Sr₂CaPt₄Ga₃ in P-4m2, no. 115, neutral Pt-site vacancy (V(Pt)) (site 1 of 3), pure-element reservoirs, 30-atom supercell
functional: PET-OMat-S (machine-learned potential)
ΔE_f: 1.32 eV

Sr₃PtGa₃Ge₂ in P31m, no. 157, neutral Sr-site vacancy (V(Sr)), pure-element reservoirs, 27-atom supercell
functional: HSE06
remark: doubtful: it includes the strain energy of another functional's geometry
ΔE_f: 2.79 eV